Calculated properties

At the r2SCAN meta-GGA level, Bi-substituted m-phase ZrO2 (P21/c) with a Bi cation fraction of 6.25% and a compensating O-vacancy fraction of 1.56% (unstressed, disorder represented by a single Zr30Bi2O63 quasirandom cell) (remark: not checked against measurements) shows a short lattice constant of the pseudocubic cell of 5.167 Å, an intermediate-length cell edge in the pseudocubic setting of 5.263 Å and a long-axis lattice parameter of the pseudocubic cell of 5.341 Å. At the GGA-PBEsol level, ZrO2:Y,Ta (6.25 and 6.25 cat%, respectively) in the monoclinic P21/c phase (unstressed, disorder represented by a single Zr28Y2Ta2O64 quasirandom cell) (remark: not checked against measurements) shows a short lattice constant of the pseudocubic cell of 5.135 Å, an intermediate-length cell edge in the pseudocubic setting of 5.216 Å and a long-axis lattice parameter of the pseudocubic cell of 5.300 Å. At the GGA-PBEsol level, t-HfO2:Bi (P42/nmc) with 12.5% Bi on the cation sublattice and 3.12% charge-compensating V_O on the O sublattice (unstressed, disorder represented by a single Hf28Bi4O62 quasirandom cell) (remark: not checked against measurements; the tetragonal cell is distorted, and is tetragonal only on average) shows a short lattice constant of the pseudocubic cell of 5.110 Å, an intermediate-length cell edge in the pseudocubic setting of 5.113 Å and a long-axis lattice parameter of the pseudocubic cell of 5.190 Å. At the DFT-LDA level, vacancy-compensated Gd-doped Pca2₁ ZrO2, Gd on 6.25% of cation sites and vacancies on 1.56% of O sites (epitaxially strained to the (111) plane of the polar phase at +1% biaxial strain, in its own lowest-energy orientation, single Zr30Gd2O63 SQS) (remark: not checked against measurements) shows a short lattice constant of the pseudocubic cell of 5.061 Å, an intermediate-length cell edge in the pseudocubic setting of 5.097 Å and a long-axis lattice parameter of the pseudocubic cell of 5.233 Å. According to DFT-LDA, Lu,Ta co-doped antipolar orthorhombic Pbca ZrO2 with 6.25% Lu and 6.25% Ta on the cation sites (unstressed, disorder represented by a single Zr28Lu2Ta2O64 quasirandom cell) (remark: not checked against measurements) has a short lattice constant of the pseudocubic cell of 4.985 Å, an intermediate-length cell edge in the pseudocubic setting of 5.031 Å and a long-axis lattice parameter of the pseudocubic cell of 5.208 Å. According to GGA-PBEsol, antipolar orthorhombic (Pbca) ZrO2 with Ca on 3.12% of the cation sites and compensating vacancies on 1.56% of the O sites (clamped to the polar phase's (001) plane at 0% biaxial strain, in its own lowest orientation, one quasi-random Zr31CaO63 cell) (remark: not checked against measurements) has a short lattice constant of the pseudocubic cell of 5.055 Å, an intermediate-length cell edge in the pseudocubic setting of 5.081 Å and a long-axis lattice parameter of the pseudocubic cell of 5.259 Å. According to DFT-LDA, tetragonal (P42/nmc) ZrO2 with Ba on 3.12% of the cation sites and compensating vacancies on 1.56% of the O sites (clamped to the polar phase's (001) plane at 0% biaxial strain, in its own lowest orientation, one quasi-random Zr31BaO63 cell) (remark: not checked against measurements) has a short lattice constant of the pseudocubic cell of 5.017 Å, an intermediate-length cell edge in the pseudocubic setting of 5.051 Å and a long-axis lattice parameter of the pseudocubic cell of 5.232 Å. At the r2SCAN meta-GGA level, antipolar orthorhombic (Pbca) HfO2 with Al on 12.5% of the cation sites and F on 6.25% of the anion sites (stress-free, one quasi-random Hf28Al4O60F4 cell) (remark: not checked against measurements) shows a short lattice constant of the pseudocubic cell of 4.997 Å, an intermediate-length cell edge in the pseudocubic setting of 5.035 Å and a long-axis lattice parameter of the pseudocubic cell of 5.219 Å. According to r2SCAN meta-GGA, Al-doped antipolar orthorhombic Pbca Hf0.5Zr0.5O2 with 6.25% Al on the cation sites and 1.56% charge-compensating O vacancies on the O sites (epitaxially strained to the (001) plane of the polar phase at 0% biaxial strain, in its own lowest-energy orientation, single Hf15Zr15Al2O63 SQS) (remark: not checked against measurements) has a short lattice constant of the pseudocubic cell of 5.010 Å, an intermediate-length cell edge in the pseudocubic setting of 5.030 Å and a long-axis lattice parameter of the pseudocubic cell of 5.261 Å. According to r2SCAN+rVV10, P42/nmc ZrO2 with 6.25 cation% Ce layered plane by plane into adjacent cation planes normal to the polar phase's c-axis (Zr30Ce2O64 cell at its equilibrium lattice parameters) has a short lattice constant of the pseudocubic cell of 5.104 Å, an intermediate-length cell edge in the pseudocubic setting of 5.105 Å and a long-axis lattice parameter of the pseudocubic cell of 5.217 Å. According to GGA-PBEsol, monoclinic (P21/c) ZrO2 with Ba on 6.25% of the cation sites and compensating vacancies on 3.12% of the O sites (clamped to the polar phase's (111) plane at -2% biaxial strain, in its own lowest orientation, one quasi-random Zr30Ba2O62 cell) (remark: not checked against measurements) has a short lattice constant of the pseudocubic cell of 5.134 Å, an intermediate-length cell edge in the pseudocubic setting of 5.144 Å and a long-axis lattice parameter of the pseudocubic cell of 5.351 Å. According to r2SCAN meta-GGA, t-Hf0.5Zr0.5O2:Zn (P42/nmc) with 6.25% Zn on the cation sublattice and 3.12% charge-compensating V_O on the O sublattice (unstressed, disorder represented by a single Hf15Zr15Zn2O62 quasirandom cell) (remark: not checked against measurements) has a short lattice constant of the pseudocubic cell of 5.076 Å, an intermediate-length cell edge in the pseudocubic setting of 5.083 Å and a long-axis lattice parameter of the pseudocubic cell of 5.180 Å. According to DFT-LDA, monoclinic Hf0.5Zr0.5O2 (P21/c) alloyed with Ce at 3.12% of the metal sites (unstressed, disorder represented by a single Zr16Hf15CeO64 quasirandom cell) has a short lattice constant of the pseudocubic cell of 5.082 Å, an intermediate-length cell edge in the pseudocubic setting of 5.173 Å and a long-axis lattice parameter of the pseudocubic cell of 5.237 Å. According to GGA-PBEsol, oxygen-deficient antipolar Pbca HfO2 with cation fractions of 3.12% La and 3.12% Sc compensated by vacancies at 1.56% of the oxygen positions (unstressed, disorder represented by a single Hf30LaScO63 quasirandom cell) (remark: not checked against measurements) has a short lattice constant of the pseudocubic cell of 4.998 Å, an intermediate-length cell edge in the pseudocubic setting of 5.070 Å and a long-axis lattice parameter of the pseudocubic cell of 5.228 Å. At the r2SCAN meta-GGA level, monoclinic (P21/c) HfO2 with Sc on 6.25% of the cation sites, compensating vacancies on 1.56% of the O sites and uncompensated vacancies on 3.12% of the O sites (stress-free, one quasi-random Hf30Sc2O61 cell) (remark: not checked against measurements) shows a short lattice constant of the pseudocubic cell of 5.114 Å, an intermediate-length cell edge in the pseudocubic setting of 5.172 Å and a long-axis lattice parameter of the pseudocubic cell of 5.277 Å. At the r2SCAN+rVV10 level, Gd-doped antipolar orthorhombic Pbca Hf0.5Zr0.5O2 with 6.25% Gd on the cation sites and 1.56% charge-compensating O vacancies on the O sites (epitaxially strained to the (111) plane of the polar phase at +1% biaxial strain, in its own lowest-energy orientation, single Hf15Zr15Gd2O63 SQS) (remark: not checked against measurements) shows a short lattice constant of the pseudocubic cell of 5.059 Å, an intermediate-length cell edge in the pseudocubic setting of 5.115 Å and a long-axis lattice parameter of the pseudocubic cell of 5.276 Å. At the r2SCAN+rVV10 level, t-ZrO2:Gd (P42/nmc) with 12.5% Gd on the cation sublattice and 3.12% charge-compensating V_O on the O sublattice (epitaxially strained to the (001) plane of the polar phase at 0% biaxial strain, in its own lowest-energy orientation, single Zr28Gd4O62 SQS) (remark: not checked against measurements; the tetragonal cell is distorted, and is tetragonal only on average) shows a short lattice constant of the pseudocubic cell of 5.110 Å, an intermediate-length cell edge in the pseudocubic setting of 5.132 Å and a long-axis lattice parameter of the pseudocubic cell of 5.293 Å. At the r2SCAN+rVV10 level, monoclinic (P21/c) ZrO2 with Y on 6.25% of the cation sites, Sc on 6.25% of the cation sites and compensating vacancies on 3.12% of the O sites (stress-free, one quasi-random Zr28Y2Sc2O62 cell) (remark: not checked against measurements) shows a short lattice constant of the pseudocubic cell of 5.171 Å, an intermediate-length cell edge in the pseudocubic setting of 5.209 Å and a long-axis lattice parameter of the pseudocubic cell of 5.319 Å. At the r2SCAN meta-GGA level, orthorhombic HfO2 (Pbcn, nonpolar) doped with 12.5 cation% Nb and 6.25 anion% N (unstressed, disorder represented by a single Hf28Nb4O60N4 quasirandom cell) (remark: not checked against measurements) shows a short lattice constant of the pseudocubic cell of 4.892 Å, an intermediate-length cell edge in the pseudocubic setting of 5.201 Å and a long-axis lattice parameter of the pseudocubic cell of 5.741 Å. According to GGA-PBEsol, Ca-substituted m-phase HfO2 (P21/c) with a Ca cation fraction of 3.12% and a compensating O-vacancy fraction of 1.56% (epitaxially strained to the (111) plane of the polar phase at 0% biaxial strain, in its own lowest-energy orientation, single Hf31CaO63 SQS) (remark: not checked against measurements; the monoclinic phase is strongly distorted) has a short lattice constant of the pseudocubic cell of 5.055 Å, an intermediate-length cell edge in the pseudocubic setting of 5.160 Å and a long-axis lattice parameter of the pseudocubic cell of 5.392 Å. According to r2SCAN meta-GGA, Ti-doped Pbcn HfO2 (9.38 cat.% Ti) (unstressed, disorder represented by a single Hf29Ti3O64 quasirandom cell) (remark: not checked against measurements) has a short lattice constant of the pseudocubic cell of 4.875 Å, an intermediate-length cell edge in the pseudocubic setting of 5.188 Å and a long-axis lattice parameter of the pseudocubic cell of 5.715 Å. At the GGA-PBEsol level, Y,Nb co-doped antipolar orthorhombic Pbca HfO2 with 6.25% Y and 6.25% Nb on the cation sites (unstressed, disorder represented by a single Hf28Y2Nb2O64 quasirandom cell) (remark: not checked against measurements) shows a short lattice constant of the pseudocubic cell of 5.002 Å, an intermediate-length cell edge in the pseudocubic setting of 5.057 Å and a long-axis lattice parameter of the pseudocubic cell of 5.223 Å. According to GGA-PBEsol, antipolar orthorhombic (Pbca) ZrO2 with La on 12.5% of the cation sites and compensating vacancies on 3.12% of the O sites, with the dopants filling adjacent cation planes in turn, normal to the polar phase's b axis (Zr28La4O62 cell at its equilibrium lattice parameters) (remark: not checked against measurements) has a short lattice constant of the pseudocubic cell of 5.112 Å, an intermediate-length cell edge in the pseudocubic setting of 5.151 Å and a long-axis lattice parameter of the pseudocubic cell of 5.279 Å. At the DFT-LDA level, La-doped antipolar orthorhombic Pbca Hf0.5Zr0.5O2 with 6.25% La on the cation sites and 1.56% charge-compensating O vacancies on the O sites (epitaxially strained to the (111) plane of the polar phase at -3% biaxial strain, in its own lowest-energy orientation, single Hf15Zr15La2O63 SQS) (remark: not checked against measurements) shows a short lattice constant of the pseudocubic cell of 4.942 Å, an intermediate-length cell edge in the pseudocubic setting of 4.997 Å and a long-axis lattice parameter of the pseudocubic cell of 5.166 Å. According to r2SCAN meta-GGA, vacancy-compensated Ga-doped Pca2₁ Hf0.5Zr0.5O2, Ga on 6.25% of cation sites and vacancies on 1.56% of O sites (epitaxially strained to the (001) plane of the polar phase at -1% biaxial strain, in its own lowest-energy orientation, single Hf15Zr15Ga2O63 SQS) (remark: not checked against measurements) has a short lattice constant of the pseudocubic cell of 4.988 Å, an intermediate-length cell edge in the pseudocubic setting of 5.104 Å and a long-axis lattice parameter of the pseudocubic cell of 5.211 Å. According to DFT-LDA, t-phase HfO2 (space group P42/nmc) (-1% biaxial strain relative to the polar phase's (101) plane, lowest-energy orientation for this phase) (remark: not checked against measurements) has a short lattice constant of the pseudocubic cell of 4.928 Å, an intermediate-length cell edge in the pseudocubic setting of 5.020 Å and a long-axis lattice parameter of the pseudocubic cell of 5.113 Å. At the GGA-PBEsol level, monoclinic (P21/c) HfO2 with Ga on 12.5% of the cation sites and Nb on 12.5% of the cation sites (stress-free, one quasi-random Hf24Ga4Nb4O64 cell) (remark: not checked against measurements) shows a short lattice constant of the pseudocubic cell of 5.054 Å, an intermediate-length cell edge in the pseudocubic setting of 5.098 Å and a long-axis lattice parameter of the pseudocubic cell of 5.277 Å. According to r2SCAN meta-GGA, tetragonal (P42/nmc) HfO2 co-doped with Al on 12.5% and Si on 6.25% of the cation sites, with compensating vacancies on 3.12% of the O sites (unstressed, disorder represented by a single Hf26Al4Si2O62 quasirandom cell) (remark: not checked against measurements; the tetragonal cell is distorted, and is tetragonal only on average) has a short lattice constant of the pseudocubic cell of 4.999 Å, an intermediate-length cell edge in the pseudocubic setting of 5.024 Å and a long-axis lattice parameter of the pseudocubic cell of 5.209 Å. At the r2SCAN+rVV10 level, the antipolar Pbca phase of Hf0.5Zr0.5O2 with 3.12% of anion sites occupied by N and 1.56% of O sites left vacant for charge compensation (unstressed, disorder represented by a single Hf16Zr16O61N2 quasirandom cell) (remark: not checked against measurements) shows a short lattice constant of the pseudocubic cell of 5.019 Å, an intermediate-length cell edge in the pseudocubic setting of 5.086 Å and a long-axis lattice parameter of the pseudocubic cell of 5.237 Å. At the r2SCAN meta-GGA level, oxygen-deficient antipolar Pbca HfO2 with cation fractions of 6.25% La and 3.12% Ce compensated by vacancies at 1.56% of the oxygen positions (unstressed, disorder represented by a single Hf29La2CeO63 quasirandom cell) (remark: not checked against measurements) shows a short lattice constant of the pseudocubic cell of 5.052 Å, an intermediate-length cell edge in the pseudocubic setting of 5.132 Å and a long-axis lattice parameter of the pseudocubic cell of 5.267 Å. According to GGA-PBEsol, tetragonal (P42/nmc) HfO2 with uncompensated vacancies on 6.25% of the O sites (stress-free, Hf32O60 cell) (remark: not checked against measurements; the tetragonal cell is distorted, and is tetragonal only on average) has a short lattice constant of the pseudocubic cell of 5.046 Å, an intermediate-length cell edge in the pseudocubic setting of 5.047 Å and a long-axis lattice parameter of the pseudocubic cell of 5.142 Å. According to r2SCAN meta-GGA, Al,F-codoped monoclinic ZrO2 (P21/c) with Al on 6.25% of cation sites and F on 3.12% of anion sites (unstressed, disorder represented by a single Zr30Al2O62F2 quasirandom cell) (remark: not checked against measurements) has a short lattice constant of the pseudocubic cell of 5.143 Å, an intermediate-length cell edge in the pseudocubic setting of 5.167 Å and a long-axis lattice parameter of the pseudocubic cell of 5.352 Å.